Relaxed structures from a DFT study of Cl at the coincidence interface of Mo(110) with β-Si3N4(0001)

They can include metastable forms and reference structures, such as a clean host or a free molecule. Learned potentials proposed many of the starting structures, and made any amorphous part.

A slab (ClMo90N64Si48), relaxed in r2SCAN with the first 43 atoms held:
203
Lattice="0 7.7175 0 -13.6428 0 0 0 0 36.51" pbc="T T F"
N -2.222 1.028 15.489
N -11.529 1.501 15.456
N -6.637 1.457 15.515
Si -1.19 2.458 15.539
N -9.056 4.964 15.523
N -4.761 5.199 15.489
N -13.46 5.405 15.544
Si -8.401 1.648 15.637
Si -4.013 3.615 15.604
N -2.261 3.849 15.639
Si -1.586 5.47 15.646
Si -10.848 7.625 15.613
Si -7.99 6.339 15.655
N -9.079 0.025 15.752
Si -12.052 2.371 16.849
Si -2.784 0.249 16.934
Si -5.623 1.343 16.92
N -0.108 2.521 16.851
Si -5.175 6.053 16.932
N -4.514 7.683 16.855
N -8.998 2.539 17.006
N -4.45 2.666 16.996
N -11.335 4.028 17.02
Si -9.538 4.213 17.011
Si -12.49 5.491 16.966
N -6.906 6.341 17.044
N -11.491 6.929 17.059
N -2.11 6.243 17.164
Mo -10.009 7.399 18.808
Mo -0.08 2.378 18.908
Mo -10.734 2.497 18.911
Mo -8.019 2.453 18.875
Mo -2.741 2.455 18.899
Mo -0.84 5.131 18.929
Mo -3.559 5.167 18.913
Mo -12.633 7.645 18.93
Mo -7.268 7.608 18.887
Mo -5.392 2.706 18.978
Mo -6.336 5.132 18.998
Mo -1.684 7.586 19.049
Mo -4.545 7.692 19.109
Mo -11.815 4.852 19.179
Mo -9.018 5.067 19.243
Cl -11.525 6.58 5.201
N -2.415 3.734 6.51
N -9.125 0.022 6.738
N -1.879 0.231 6.821
Si -10.946 7.646 6.838
N -11.544 1.449 6.925
N -6.684 1.463 6.936
N -9.079 4.907 6.932
N -4.872 5.211 6.921
Si -3.943 3.896 7.09
N -0.114 5.194 7.15
Si -8.297 6.289 7.148
Si -8.274 1.45 7.162
Si -0.98 3.691 7.242
Si -1.338 6.436 7.181
N -4.604 0.027 8.242
Si -5.643 1.451 8.242
Si -12.062 2.285 8.236
Si -5.319 6.115 8.243
Si -2.857 0.128 8.271
N -0.211 2.619 8.325
N -4.491 2.807 8.339
N -11.394 3.914 8.278
Si -9.626 4.079 8.267
N -11.423 6.723 8.314
N -8.947 2.442 8.393
Si -12.428 5.297 8.363
N -7.09 6.37 8.379
N -2.241 6.223 8.605
N -2.284 1.007 9.728
Si -1.242 2.402 9.738
N -9.122 0.019 9.786
N -11.665 1.442 9.765
N -6.605 1.491 9.79
Si -8.371 1.632 9.832
Si -4.072 3.68 9.789
N -2.28 3.821 9.772
N -9.117 4.885 9.802
N -13.426 5.35 9.85
N -4.861 5.259 9.779
Si -8.077 6.305 9.832
Si -10.905 7.578 9.756
Si -1.56 5.421 9.909
N -4.569 0.005 11.211
Si -2.807 0.183 11.182
Si -5.613 1.43 11.2
Si -12.128 2.287 11.182
N -0.253 2.416 11.2
N -4.541 2.831 11.243
Si -9.636 4.073 11.229
Si -5.305 6.116 11.201
N -11.371 6.735 11.246
N -8.877 2.477 11.274
N -11.399 3.894 11.252
Si -12.427 5.324 11.255
N -7.071 6.308 11.269
N -2.062 6.303 11.323
N -2.284 1.023 12.64
N -11.611 1.45 12.638
Si -1.234 2.441 12.636
N -9.091 0.031 12.749
N -6.603 1.465 12.665
Si -8.366 1.637 12.706
Si -4.035 3.671 12.676
N -2.273 3.861 12.707
N -9.107 4.913 12.684
N -4.816 5.255 12.658
N -13.424 5.352 12.712
Si -1.555 5.469 12.741
Si -8.05 6.325 12.712
Si -10.85 7.577 12.68
Si -12.104 2.324 14.039
N -4.564 0 14.126
Si -2.804 0.188 14.068
Si -5.606 1.427 14.079
N -0.226 2.45 14.073
N -4.522 2.81 14.129
Si -9.607 4.086 14.118
Si -12.418 5.357 14.119
Si -5.288 6.105 14.084
N -8.863 2.483 14.162
N -11.382 3.932 14.165
N -7.045 6.316 14.163
N -2.077 6.305 14.188
N -11.357 6.762 14.166
Mo -11.743 1.152 21.085
Mo -9.007 1.196 21.112
Mo -1.76 3.771 21.105
Mo -13.571 6.314 21.148
Mo -6.298 1.236 21.183
Mo -3.564 1.241 21.164
Mo -0.849 1.19 21.211
Mo -12.67 3.707 21.195
Mo -7.191 3.765 21.234
Mo -4.476 3.808 21.185
Mo -10.844 6.341 21.193
Mo -2.663 6.334 21.178
Mo -8.096 6.408 21.231
Mo -5.405 6.356 21.187
Mo -9.904 3.72 21.25
Mo -13.577 2.457 23.394
Mo -10.843 2.461 23.404
Mo -8.111 2.472 23.422
Mo -5.376 2.485 23.408
Mo -2.66 2.491 23.403
Mo -11.762 5.046 23.409
Mo -0.839 5.044 23.394
Mo -9.033 5.056 23.431
Mo -6.303 5.051 23.419
Mo -3.568 5.059 23.401
Mo -12.659 7.611 23.408
Mo -9.947 7.628 23.399
Mo -7.209 7.634 23.4
Mo -4.476 7.632 23.413
Mo -1.751 7.624 23.392
Mo -11.76 1.185 25.629
Mo -9.029 1.189 25.642
Mo -6.299 1.195 25.641
Mo -3.567 1.192 25.63
Mo -0.842 1.19 25.624
Mo -12.667 3.758 25.632
Mo -9.94 3.759 25.634
Mo -7.207 3.764 25.643
Mo -4.478 3.767 25.641
Mo -1.75 3.761 25.627
Mo -13.579 6.333 25.63
Mo -10.849 6.335 25.644
Mo -8.121 6.339 25.646
Mo -5.388 6.343 25.639
Mo -2.659 6.335 25.633
Mo -13.578 2.473 27.871
Mo -10.851 2.476 27.879
Mo -8.123 2.475 27.88
Mo -5.388 2.473 27.879
Mo -2.66 2.473 27.873
Mo -11.761 5.045 27.874
Mo -9.03 5.05 27.883
Mo -6.3 5.046 27.88
Mo -3.571 5.046 27.875
Mo -0.843 5.046 27.875
Mo -12.67 7.62 27.875
Mo -9.944 7.619 27.878
Mo -7.211 7.621 27.881
Mo -4.482 7.617 27.878
Mo -1.755 7.618 27.874
Mo -11.764 1.187 30.003
Mo -9.034 1.189 30.006
Mo -6.301 1.185 30.004
Mo -3.57 1.188 30.005
Mo -0.845 1.188 30.004
Mo -12.668 3.76 30.005
Mo -9.945 3.758 30.005
Mo -7.21 3.76 30.005
Mo -4.478 3.76 30.003
Mo -1.75 3.76 30
Mo -13.58 6.331 30.002
Mo -10.852 6.334 30.007
Mo -8.125 6.33 30.005
Mo -5.391 6.332 30.004
Mo -2.663 6.334 30.001

A slab (ClMo90N64Si48), relaxed in r2SCAN with the first 43 atoms held:
203
Lattice="0 7.7175 0 -13.6428 0 0 0 0 36.51" pbc="T T F"
N -2.222 1.028 15.489
N -11.529 1.501 15.456
N -6.637 1.457 15.515
Si -1.19 2.458 15.539
N -9.056 4.964 15.523
N -4.761 5.199 15.489
N -13.46 5.405 15.544
Si -8.401 1.648 15.637
Si -4.013 3.615 15.604
N -2.261 3.849 15.639
Si -1.586 5.47 15.646
Si -10.848 7.625 15.613
Si -7.99 6.339 15.655
N -9.079 0.025 15.752
Si -12.052 2.371 16.849
Si -2.784 0.249 16.934
Si -5.623 1.343 16.92
N -0.108 2.521 16.851
Si -5.175 6.053 16.932
N -4.514 7.683 16.855
N -8.998 2.539 17.006
N -4.45 2.666 16.996
N -11.335 4.028 17.02
Si -9.538 4.213 17.011
Si -12.49 5.491 16.966
N -6.906 6.341 17.044
N -11.491 6.929 17.059
N -2.11 6.243 17.164
Mo -10.009 7.399 18.808
Mo -0.08 2.378 18.908
Mo -10.734 2.497 18.911
Mo -8.019 2.453 18.875
Mo -2.741 2.455 18.899
Mo -0.84 5.131 18.929
Mo -3.559 5.167 18.913
Mo -12.633 7.645 18.93
Mo -7.268 7.608 18.887
Mo -5.392 2.706 18.978
Mo -6.336 5.132 18.998
Mo -1.684 7.586 19.049
Mo -4.545 7.692 19.109
Mo -11.815 4.852 19.179
Mo -9.018 5.067 19.243
Cl -0.166 2.719 5.138
N -9.088 0.014 6.721
N -2.333 4.262 6.681
N -2.037 7.589 6.738
N -11.485 1.444 6.929
N -6.647 1.469 6.909
Si -0.735 3.584 6.872
N -9.158 4.932 6.919
N -4.957 5.275 6.89
Si -10.785 0.029 7.149
Si -3.952 4.041 7.119
N -0.064 5.198 7.119
Si -1.666 5.954 7.078
Si -8.228 1.48 7.15
Si -8.278 6.25 7.154
Si -5.603 1.477 8.225
Si -12.121 2.272 8.241
N -4.617 0.036 8.267
Si -2.859 0.041 8.252
N -0.243 2.591 8.254
N -4.419 2.834 8.288
N -11.422 3.892 8.278
Si -9.663 4.074 8.269
Si -12.487 5.279 8.347
Si -5.348 6.137 8.252
N -8.932 2.449 8.376
N -7.115 6.373 8.394
N -11.382 6.683 8.365
N -2.271 6.187 8.678
N -2.276 0.991 9.683
Si -1.248 2.409 9.682
N -9.13 0.03 9.786
N -11.685 1.424 9.764
N -6.59 1.519 9.769
Si -8.355 1.646 9.827
Si -4.045 3.683 9.791
N -2.281 3.816 9.825
N -9.132 4.882 9.798
N -4.878 5.248 9.771
Si -8.093 6.303 9.845
Si -10.906 7.571 9.827
N -13.419 5.347 9.862
Si -1.544 5.399 9.947
N -4.565 0.001 11.203
Si -2.795 0.183 11.16
Si -5.605 1.428 11.192
Si -12.145 2.282 11.184
N -0.26 2.415 11.174
N -4.54 2.828 11.234
Si -9.641 4.068 11.233
Si -5.302 6.114 11.199
N -8.872 2.477 11.268
N -11.399 3.882 11.254
Si -12.429 5.307 11.267
N -7.076 6.311 11.267
N -2.05 6.307 11.343
N -11.369 6.72 11.278
N -2.287 1.027 12.626
N -11.615 1.445 12.638
Si -1.236 2.443 12.62
N -9.092 0.031 12.747
N -6.601 1.461 12.656
Si -8.362 1.637 12.705
Si -4.033 3.668 12.674
N -2.274 3.863 12.718
N -9.108 4.911 12.682
N -13.423 5.342 12.72
N -4.819 5.251 12.654
Si -8.05 6.324 12.717
Si -10.85 7.578 12.703
Si -1.556 5.47 12.755
Si -12.109 2.323 14.041
N -4.563 0 14.12
Si -2.803 0.193 14.062
Si -5.606 1.425 14.078
N -0.228 2.448 14.065
N -4.525 2.81 14.126
Si -9.606 4.085 14.121
Si -12.418 5.35 14.126
Si -5.285 6.104 14.084
N -8.861 2.483 14.157
N -11.38 3.929 14.164
N -7.044 6.315 14.162
N -2.077 6.31 14.193
N -11.356 6.757 14.173
Mo -11.741 1.156 21.085
Mo -9.005 1.199 21.112
Mo -1.759 3.775 21.105
Mo -13.569 6.317 21.148
Mo -6.296 1.24 21.183
Mo -3.562 1.244 21.163
Mo -0.847 1.193 21.21
Mo -12.669 3.709 21.195
Mo -7.189 3.769 21.234
Mo -4.474 3.812 21.184
Mo -10.842 6.345 21.192
Mo -2.661 6.337 21.178
Mo -8.094 6.412 21.231
Mo -5.404 6.359 21.187
Mo -9.902 3.723 21.251
Mo -13.573 2.463 23.394
Mo -10.84 2.467 23.405
Mo -8.107 2.478 23.422
Mo -5.373 2.491 23.408
Mo -2.656 2.497 23.403
Mo -0.836 5.05 23.394
Mo -11.759 5.053 23.409
Mo -9.029 5.062 23.431
Mo -6.299 5.057 23.419
Mo -3.565 5.065 23.401
Mo -12.655 7.617 23.407
Mo -9.944 7.634 23.399
Mo -7.205 7.64 23.4
Mo -4.473 7.638 23.413
Mo -1.748 7.63 23.392
Mo -11.755 1.194 25.629
Mo -9.024 1.198 25.642
Mo -6.294 1.203 25.641
Mo -3.562 1.201 25.63
Mo -0.837 1.199 25.624
Mo -12.662 3.767 25.632
Mo -9.935 3.768 25.634
Mo -7.202 3.772 25.643
Mo -4.474 3.775 25.641
Mo -1.745 3.77 25.627
Mo -13.574 6.342 25.63
Mo -10.844 6.344 25.643
Mo -8.116 6.348 25.645
Mo -2.654 6.344 25.633
Mo -5.383 6.352 25.639
Mo -13.572 2.483 27.871
Mo -10.845 2.486 27.879
Mo -8.117 2.485 27.88
Mo -5.382 2.484 27.879
Mo -2.654 2.483 27.873
Mo -11.755 5.056 27.874
Mo -9.024 5.06 27.883
Mo -6.294 5.057 27.88
Mo -3.565 5.056 27.875
Mo -0.837 5.056 27.875
Mo -12.664 7.63 27.875
Mo -9.938 7.63 27.878
Mo -7.205 7.632 27.881
Mo -4.476 7.628 27.878
Mo -1.749 7.629 27.874
Mo -11.757 1.199 30.003
Mo -9.027 1.2 30.006
Mo -6.295 1.197 30.003
Mo -3.563 1.2 30.005
Mo -0.838 1.2 30.004
Mo -12.662 3.772 30.005
Mo -9.938 3.77 30.005
Mo -7.203 3.772 30.005
Mo -4.471 3.772 30.003
Mo -1.743 3.772 30
Mo -13.573 6.343 30.002
Mo -10.845 6.346 30.007
Mo -8.118 6.342 30.005
Mo -5.385 6.344 30.004
Mo -2.656 6.345 30.001

A slab (ClMo90N64Si48), relaxed in r2SCAN with the first 43 atoms held:
203
Lattice="0 7.7175 0 -13.6428 0 0 0 0 36.51" pbc="T T F"
N -2.222 1.028 15.489
N -11.529 1.501 15.456
N -6.637 1.457 15.515
Si -1.19 2.458 15.539
N -9.056 4.964 15.523
N -4.761 5.199 15.489
N -13.46 5.405 15.544
Si -8.401 1.648 15.637
Si -4.013 3.615 15.604
N -2.261 3.849 15.639
Si -1.586 5.47 15.646
Si -10.848 7.625 15.613
Si -7.99 6.339 15.655
N -9.079 0.025 15.752
Si -12.052 2.371 16.849
Si -2.784 0.249 16.934
Si -5.623 1.343 16.92
N -0.108 2.521 16.851
Si -5.175 6.053 16.932
N -4.514 7.683 16.855
N -8.998 2.539 17.006
N -4.45 2.666 16.996
N -11.335 4.028 17.02
Si -9.538 4.213 17.011
Si -12.49 5.491 16.966
N -6.906 6.341 17.044
N -11.491 6.929 17.059
N -2.11 6.243 17.164
Mo -10.009 7.399 18.808
Mo -0.08 2.378 18.908
Mo -10.734 2.497 18.911
Mo -8.019 2.453 18.875
Mo -2.741 2.455 18.899
Mo -0.84 5.131 18.929
Mo -3.559 5.167 18.913
Mo -12.633 7.645 18.93
Mo -7.268 7.608 18.887
Mo -5.392 2.706 18.978
Mo -6.336 5.132 18.998
Mo -1.684 7.586 19.049
Mo -4.545 7.692 19.109
Mo -11.815 4.852 19.179
Mo -9.018 5.067 19.243
Cl -8.853 2.609 5.111
N -2.402 3.774 6.51
N -9.092 0.085 6.747
N -1.862 0.24 6.821
Si -8.26 1.699 6.826
N -11.623 1.405 6.913
N -6.639 1.456 6.942
N -4.866 5.206 6.928
N -9.189 5.063 6.977
Si -10.758 0.074 7.137
Si -3.941 3.89 7.092
N -0.075 5.219 7.128
Si -0.969 3.717 7.237
Si -8.28 6.363 7.176
Si -1.322 6.446 7.18
Si -5.63 1.43 8.24
Si -12.092 2.284 8.241
N -4.578 0.015 8.252
Si -2.838 0.129 8.274
N -8.889 2.493 8.305
N -0.218 2.64 8.327
N -4.469 2.797 8.342
N -11.398 3.901 8.272
Si -9.619 4.096 8.261
Si -5.305 6.112 8.251
Si -12.42 5.289 8.376
N -7.068 6.378 8.395
N -11.391 6.714 8.36
N -2.215 6.224 8.604
N -2.272 1.007 9.732
Si -8.349 1.658 9.738
Si -1.245 2.41 9.745
N -9.123 0.034 9.771
N -11.669 1.438 9.767
N -6.591 1.488 9.779
Si -4.068 3.679 9.791
N -2.276 3.827 9.782
N -9.12 4.898 9.808
N -4.852 5.257 9.785
Si -8.075 6.313 9.833
Si -10.887 7.578 9.824
N -13.415 5.354 9.854
Si -1.556 5.423 9.916
N -4.565 0.006 11.21
Si -2.805 0.185 11.184
Si -5.613 1.431 11.193
Si -12.124 2.292 11.188
N -0.249 2.422 11.202
N -8.864 2.471 11.231
N -4.536 2.829 11.244
Si -9.621 4.064 11.223
Si -5.303 6.117 11.203
N -11.391 3.892 11.253
Si -12.423 5.315 11.266
N -7.069 6.312 11.271
N -2.056 6.306 11.326
N -11.372 6.731 11.276
N -2.282 1.025 12.642
N -11.608 1.45 12.641
Si -1.233 2.443 12.639
N -9.09 0.03 12.743
N -6.601 1.466 12.659
Si -8.364 1.639 12.677
Si -4.036 3.671 12.677
N -2.273 3.862 12.709
N -9.101 4.907 12.683
N -13.424 5.347 12.716
N -4.815 5.255 12.659
Si -1.556 5.469 12.745
Si -8.049 6.323 12.712
Si -10.845 7.58 12.7
Si -12.103 2.327 14.042
N -4.565 0.001 14.124
Si -2.805 0.189 14.068
Si -5.609 1.428 14.076
N -8.861 2.478 14.149
N -0.224 2.451 14.074
N -4.523 2.81 14.129
Si -9.601 4.081 14.116
Si -12.417 5.353 14.123
Si -5.288 6.106 14.085
N -11.379 3.932 14.165
N -7.045 6.316 14.164
N -2.077 6.307 14.189
N -11.357 6.759 14.173
Mo -11.739 1.158 21.085
Mo -9.003 1.202 21.112
Mo -1.756 3.777 21.105
Mo -13.566 6.319 21.148
Mo -6.293 1.242 21.184
Mo -3.56 1.246 21.163
Mo -0.845 1.195 21.211
Mo -12.666 3.711 21.196
Mo -7.187 3.771 21.234
Mo -4.472 3.814 21.184
Mo -10.84 6.347 21.192
Mo -2.659 6.339 21.178
Mo -8.092 6.414 21.23
Mo -5.402 6.361 21.187
Mo -9.9 3.725 21.251
Mo -13.569 2.467 23.395
Mo -10.835 2.471 23.405
Mo -8.102 2.482 23.422
Mo -5.368 2.495 23.408
Mo -2.652 2.501 23.403
Mo -11.754 5.057 23.409
Mo -9.025 5.066 23.431
Mo -6.295 5.061 23.419
Mo -3.56 5.069 23.401
Mo -0.831 5.054 23.395
Mo -12.651 7.621 23.407
Mo -9.939 7.638 23.399
Mo -7.201 7.644 23.4
Mo -4.468 7.642 23.413
Mo -1.743 7.634 23.392
Mo -11.748 1.2 25.629
Mo -9.017 1.203 25.643
Mo -6.288 1.209 25.641
Mo -3.556 1.207 25.63
Mo -0.83 1.204 25.625
Mo -12.655 3.773 25.632
Mo -9.928 3.774 25.635
Mo -7.196 3.778 25.644
Mo -4.467 3.781 25.641
Mo -1.738 3.775 25.627
Mo -13.567 6.347 25.63
Mo -10.837 6.35 25.644
Mo -2.647 6.349 25.633
Mo -8.109 6.354 25.646
Mo -5.377 6.358 25.639
Mo -13.564 2.49 27.871
Mo -10.836 2.493 27.88
Mo -8.109 2.492 27.88
Mo -5.374 2.491 27.879
Mo -2.646 2.49 27.873
Mo -11.747 5.063 27.874
Mo -9.015 5.067 27.883
Mo -6.286 5.064 27.881
Mo -3.557 5.063 27.875
Mo -0.829 5.063 27.875
Mo -12.656 7.637 27.876
Mo -9.929 7.637 27.878
Mo -7.197 7.639 27.882
Mo -4.468 7.635 27.878
Mo -1.74 7.636 27.875
Mo -11.748 1.207 30.004
Mo -9.017 1.208 30.006
Mo -6.285 1.205 30.003
Mo -3.553 1.207 30.006
Mo -0.829 1.208 30.004
Mo -12.652 3.78 30.005
Mo -9.929 3.778 30.005
Mo -7.194 3.78 30.005
Mo -4.462 3.779 30.003
Mo -1.734 3.78 30
Mo -8.109 6.349 30.005
Mo -13.564 6.35 30.003
Mo -10.836 6.354 30.007
Mo -5.375 6.352 30.004
Mo -2.647 6.353 30.002

A slab (ClMo89N64Si48), relaxed in r2SCAN with the first 43 atoms held:
202
Lattice="0 7.7175 0 -13.6428 0 0 0 0 36.51" pbc="T T F"
N -2.222 1.028 15.489
N -11.529 1.501 15.456
N -6.637 1.457 15.515
Si -1.19 2.458 15.539
N -9.056 4.964 15.523
N -4.761 5.199 15.489
N -13.46 5.405 15.544
Si -8.401 1.648 15.637
Si -4.013 3.615 15.604
N -2.261 3.849 15.639
Si -1.586 5.47 15.646
Si -10.848 7.625 15.613
Si -7.99 6.339 15.655
N -9.079 0.025 15.752
Si -12.052 2.371 16.849
Si -2.784 0.249 16.934
Si -5.623 1.343 16.92
N -0.108 2.521 16.851
Si -5.175 6.053 16.932
N -4.514 7.683 16.855
N -8.998 2.539 17.006
N -4.45 2.666 16.996
N -11.335 4.028 17.02
Si -9.538 4.213 17.011
Si -12.49 5.491 16.966
N -6.906 6.341 17.044
N -11.491 6.929 17.059
N -2.11 6.243 17.164
Mo -10.009 7.399 18.808
Mo -0.08 2.378 18.908
Mo -10.734 2.497 18.911
Mo -8.019 2.453 18.875
Mo -2.741 2.455 18.899
Mo -0.84 5.131 18.929
Mo -3.559 5.167 18.913
Mo -12.633 7.645 18.93
Mo -7.268 7.608 18.887
Mo -5.392 2.706 18.978
Mo -6.336 5.132 18.998
Mo -1.684 7.586 19.049
Mo -4.545 7.692 19.109
Mo -11.815 4.852 19.179
Mo -9.018 5.067 19.243
N -2.362 4.242 6.618
N -9.1 0.045 6.715
N -2.052 7.691 6.694
N -11.546 1.458 6.889
N -6.644 1.482 6.898
N -9.165 4.96 6.915
N -4.967 5.292 6.873
Si -10.79 0.071 7.144
Si -8.222 1.502 7.147
Si -3.991 4.042 7.108
N -0.078 5.205 7.149
Si -1.654 6.111 7.055
Si -8.285 6.277 7.158
Si -0.917 3.73 7.288
Si -2.848 0.057 8.229
Si -5.604 1.476 8.223
Si -12.089 2.286 8.241
N -4.614 0.045 8.262
N -0.238 2.561 8.294
N -4.425 2.84 8.276
N -11.419 3.913 8.267
Si -9.65 4.095 8.27
Si -5.342 6.152 8.251
N -8.939 2.463 8.367
Si -12.457 5.311 8.377
N -7.115 6.39 8.387
N -11.382 6.715 8.353
N -2.303 6.177 8.648
N -2.278 0.975 9.693
Si -1.26 2.367 9.749
N -9.127 0.043 9.771
N -11.673 1.441 9.755
N -6.59 1.529 9.76
Si -8.352 1.659 9.828
Si -4.051 3.687 9.782
N -2.256 3.806 9.758
N -9.134 4.896 9.793
N -4.886 5.247 9.762
Si -8.088 6.314 9.846
Si -10.896 7.585 9.836
N -13.421 5.363 9.856
Si -1.564 5.424 9.925
Si -2.81 0.172 11.172
Si -5.605 1.431 11.193
Si -12.133 2.29 11.194
N -0.253 2.404 11.187
N -4.527 2.828 11.219
N -11.401 3.893 11.236
Si -9.639 4.078 11.238
Si -5.306 6.111 11.201
N -4.573 7.717 11.194
N -8.873 2.487 11.26
Si -12.433 5.317 11.275
N -7.078 6.315 11.261
N -2.062 6.297 11.331
N -11.371 6.731 11.27
N -2.287 1.02 12.624
N -11.608 1.452 12.633
N -6.599 1.47 12.648
Si -1.237 2.435 12.639
N -4.821 5.248 12.647
N -9.09 0.037 12.729
Si -8.36 1.643 12.706
Si -4.034 3.667 12.674
N -2.272 3.858 12.689
N -9.11 4.918 12.678
N -13.426 5.346 12.714
Si -8.049 6.328 12.721
Si -10.847 7.582 12.709
Si -1.558 5.466 12.754
Si -2.805 0.191 14.073
Si -5.609 1.425 14.085
Si -12.104 2.325 14.051
N -0.225 2.447 14.061
N -8.861 2.486 14.148
N -4.523 2.809 14.115
N -11.38 3.932 14.148
Si -9.605 4.089 14.128
Si -12.422 5.352 14.134
Si -5.284 6.101 14.091
N -4.565 7.716 14.107
N -7.044 6.316 14.152
N -2.079 6.306 14.182
N -11.357 6.759 14.163
Mo -11.744 1.156 21.085
Mo -9.008 1.199 21.114
Mo -1.758 3.774 21.104
Mo -13.567 6.315 21.147
Mo -6.296 1.242 21.184
Mo -3.564 1.247 21.158
Mo -0.847 1.191 21.208
Mo -12.669 3.709 21.194
Mo -7.192 3.769 21.233
Mo -4.473 3.814 21.185
Mo -10.842 6.345 21.192
Mo -2.659 6.339 21.181
Mo -8.094 6.412 21.229
Mo -5.405 6.359 21.184
Mo -9.901 3.724 21.253
Mo -13.571 2.461 23.397
Mo -10.844 2.468 23.404
Mo -8.109 2.478 23.425
Mo -5.376 2.489 23.404
Mo -2.654 2.491 23.403
Mo -11.76 5.049 23.413
Mo -0.835 5.045 23.392
Mo -9.035 5.065 23.434
Mo -6.303 5.056 23.42
Mo -3.568 5.06 23.395
Mo -12.656 7.616 23.411
Mo -9.942 7.636 23.393
Mo -7.206 7.64 23.395
Mo -4.476 7.638 23.409
Mo -1.751 7.626 23.383
Mo -11.748 1.187 25.627
Mo -9.031 1.198 25.636
Mo -6.296 1.205 25.635
Mo -3.567 1.204 25.62
Mo -0.831 1.206 25.628
Mo -12.659 3.769 25.639
Mo -9.935 3.767 25.635
Mo -7.204 3.773 25.639
Mo -4.474 3.774 25.638
Mo -1.749 3.769 25.621
Mo -13.572 6.336 25.622
Mo -8.12 6.349 25.648
Mo -2.649 6.348 25.627
Mo -5.386 6.351 25.629
Mo -10.853 6.332 25.655
Mo -13.585 2.454 27.842
Mo -1.767 7.595 27.82
Mo -10.875 2.504 27.893
Mo -8.119 2.482 27.863
Mo -5.381 2.488 27.879
Mo -2.644 2.47 27.883
Mo -3.564 5.047 27.857
Mo -0.817 5.026 27.879
Mo -11.76 5.056 27.891
Mo -9.027 5.061 27.886
Mo -6.292 5.054 27.883
Mo -12.681 7.63 27.876
Mo -9.951 7.631 27.882
Mo -7.204 7.635 27.873
Mo -4.481 7.625 27.863
Mo -0.84 1.119 29.998
Mo -11.719 1.239 29.999
Mo -9.028 1.231 29.998
Mo -6.302 1.233 29.993
Mo -3.572 1.176 29.979
Mo -9.845 3.77 29.99
Mo -7.236 3.789 30.006
Mo -4.411 3.764 30.001
Mo -1.765 3.799 30.003
Mo -5.368 6.316 29.991
Mo -2.641 6.337 29.966
Mo -13.601 6.388 29.961
Mo -10.835 6.437 29.957
Mo -8.096 6.383 29.995
Cl -13.467 2.727 31.538
